[rev-vdW-DF2] bare α-Al2O3(0001), band of the Al-O stretch of O bonded to three Al and Hf (mixed with the motion of the slab's own bonds; antisymmetric Al-O stretch of O bonded to two Al and Hf; one mode per cell) at the reacting site before the step HfCl3* → HfCl2* + Cl* (earlier: HfCl4 dissociates at its bond to Cl), 1.4 nm² cell (remark: such values missed their lab check in r2SCAN+rVV10; other bonds also changed, which the equation doesn't show; less sure, as it couples to atoms that were held): harm. freq. = 680 cm-1
[rev-vdW-DF2] alpha-cristobalite SiO2 (101) surface carrying 4.9 × 10¹⁴ single silanols/cm², band of the bend of CH bonded to two C and Ru (the lower in wavenumber of 2 such; one mode per cell) at the reacting site after the step O-H* + Ru(EtCp)(dmpd) → O-Ru(dmpd)* + EtCpH (dmpd = 2,4-dimethylpentadienyl), cell area 1.6 nm² (remark: such values missed their lab check in r2SCAN+rVV10; the product may have lower forms): harm. freq. = 903 cm-1
[HSE06 on r2SCAN geometries] P63mc GaN containing 2.7×10²¹ cm⁻³ of Sc_Ga substitutional defects (6.25% of Ga sites), neutral dopants on a regular lattice, r2SCAN cell of the dopant-free crystal, SOC off (remark: not checked against measurements): mean E − E_VBM of the Sc d level in the CB = 6.18 eV, bottom of the Sc d level in the conduction band, measured from the valence band maximum = 5.47 eV, Sc d-level top in the CB (relative to VBM) = 7.16 eV, occupancy of the Sc d level in the conduction band = 0.0 %, weight on the Sc site of the Sc d level in the CB = 49 %
[r2SCAN on r2SCAN+rVV10 geometries] (0001) face of wurtzite-structure ZnO after hydroxylation, carrying 5.6 OH bridges per nm², C atom (bonded to O and 2 C) of intact adsorbed acetylacetone (enol), coverage = 0.92/nm2 (remark: the slab has an unscreened polarization field; at best metastable, as a reacted form is lower; a bond of the surface opens): ground-state QTAIM charge of C = 0.70 e
[optB86b-vdW on r2SCAN geometries] zirconium (Zr) in P6_3/mmc, #194, Cr diffusing interstitially (remark: not checked against measurements): transition-state solution energy of Cr, highest saddle, vs. elemental bulk Cr = 2.13 eV
[HSE06 hybrid DFT] m-zirconia, Ta_Zr-Y_Zr pair, charge -1, spin 1/2, about C1 symmetry, nucleus: Zr with 7 O at 2.01 to 2.31 Å, 3.93 Å from the atom with the most spin: spin density integrated over the atom's Voronoi cell = 0.024 electrons, net s-electron spin within the atom's projector augmented-wave sphere = 0.002 electrons, d-projected spin magnetization within the atom's PAW sphere = 0.018 electrons
[r2SCAN ΔSCF] amorphous In-Ga-Zn oxide (In:Ga:Zn = 1:2:1), Ga atom (neighbours O at 1.89, 1.90, 1.92, 1.93 and 1.94 Å; nearest metal Ga at 3.03 Å; 2.58 Å from the defect) at interstitial H (charge +1; as a hydroxyl; nearest metals Ga at 2.3 Å, Ga at 2.6 Å, In at 2.7 Å, Ga at 2.8 Å and In at 3.0 Å) (remark: not checked against measurements; a learned potential made the glass; without the cell's charged background, about 0.2 eV higher per unit of positive charge): XPS chemical shift ΔE_b of the Ga 2p level relative to its mean in the defect-free film = 0.02 eV
[r2SCAN with a full core hole] non-crystalline In-Zn oxide of metal composition In:Zn = 1:3, O atom (neighbours Zn at 1.96 Å (which has 4 O), Zn at 2.01 Å (4 O), Zn at 2.12 Å (5 O), In at 2.13 Å (5 O)), sample 7, generated by quenching, no defect introduced, smeared by 1 eV, energy axis anchored to the peak position measured for ZnO (remark: such values missed their lab check; a learned potential made the glass): O K-edge absorption onset at a cross section of 0.25 Mb = 531.70 eV, O K-edge XAS centroid (528–548 eV) = 538.28 eV, position of the only O K-edge absorption peak = 535.5 eV
[HSE06 hybrid DFT] N substituting for O near the a-HfO2/a-InGaZn4O7 interface, 5.5 Å deep in the a-HfO2 layer measured from interface 2, bonded to 4 Hf (remark: one site in one model; includes a wider rearrangement of the stack; not converged with the cell's size; this method missed its lab check): U_eff = E(q+1) + E(q−1) − 2E(q) at q = +4 = 0.26 eV, U_eff = E(q+1) + E(q−1) − 2E(q) at q = +3 = -0.21 eV, U_eff = E(q+1) + E(q−1) − 2E(q) at q = +2 = 0.13 eV, U_eff = E(q+1) + E(q−1) − 2E(q) at q = +1 = 0.26 eV, U_eff = E(q+1) + E(q−1) − 2E(q) at q = 0 = -1.19 eV
[r2SCAN+rVV10//rev-vdW-DF2] the reaction CH3NC(CH3)NCH2* → CH3NC(CH3)NCH* + H* on Al-terminated NiAl(100) (remark: not checked against measurements): reaction energy for separately adsorbed reactants and products = 0.55 eV
[harmonic transition-state theory on RPBE//rev-vdW-DF2] reaction Si2H6* → 2 SiH3* on Si-terminated tetragonal WSi2(112) precovered with 9.6 CO per nm², surface cell area 1.24 nm² (remark: the layer has a lower arrangement that the search missed; the saddle has no imaginary mode on a rigid slab; the surface itself rearranges; counts from the reactant's rearranged layer; the top may be too high, as its layer is in a higher form than the reactant's; the search may have missed a lower arrangement of the layer; may include a further rebuilding of the surface; the layer is metastable; DFT didn't follow the whole path): log10 of the reactive sticking probability at 300 °C, assuming no blocking by the layer = -30.0
[r2SCAN+rVV10] HNMe2 adsorbed on bare anatase TiO2(001), adsorbed as the whole molecule, 0.78 per square nanometre (remark: the real surface's reconstruction is left out; the surface is metastable, as it has a lower form; a bond of the surface opens): surface distortion energy = 0.63 eV, deformation energy of the adsorbate = 0.10 eV, interaction energy between the distorted adsorbate and distorted surface = -2.80 eV, nonlocal dispersion contribution to the adsorption energy = -0.24 eV